Simulation summary

Ni5Zn (10-10) surface [P-62m]; DFT-r2SCAN; surface energy per unit area: 2.16 J m⁻²
Be4N4Si (001) surface [Cm]; DFT-r2SCAN (remark: may be polar); surface energy per unit area: 2.22 J m⁻²